First-principles data

Within PBEsol ΔSCF on r2SCAN+rVV10 geometries, a Cl atom (in Cl2OS; bonded to S; Cl-S 2.43 Å) of reacted SOCl2 (turned into CH3Cl2OS (with CH3 from the slab, on Si)) on (101) surface of α-cristobalite SiO$_2$ bearing 2.4 trimethylsiloxy and 2.4 OH groups per square nanometer (coverage 0.61 per nm²) (remark: its lab check passed, but had no case like this; one of several forms of this termination; other products may be lower) is found to have a core-level Cl 2p3/2 binding energy (from the vacuum level of the adsorbate-free surface, calibrated to one measured line) of 202.08 eV.

Within CCSD(T) with measured sublimation enthalpies, W(CH$_3$)$_6$(gas) + NH$_3$(gas) → W(solid) + HCN(gas) + 5 CH$_4$(gas) is found to have a reaction enthalpy at 298 K of -4.76 eV.

The removal of one surface atom as RuI3(g) on ruthenium (0001) surface, bare before adsorption, with 11.9 × 10¹⁴ I atoms/cm² adsorbed (0.76 nm² cell) was studied in rev-vdW-DF2//r2SCAN+rVV10 (remark: not checked against measurements; a rebuilt layer, which a real surface needn't reach; an upper bound), where its removal energy (at the easiest site found, with any ligands taken from the surface) equals 2.18 eV.

One H2O molecule in amorphous La2Si2O7 was studied in transition-state theory on r2SCAN+rVV10 (remark: not checked against measurements; a learned potential made the glass; may hold only below about 10^-4 Pa; for the intact gas, which may also react with the glass; uncertain by an order of magnitude or more; a real film may be far more permeable; in some cells what the saddle joins is unconfirmed, or the barrier is only a lower bound for its path, or a lower path may be missing), where its log10 of the permeability in mol/(m s Pa) (dilute gas, 25 °C, median over 5 cells) equals -29.5.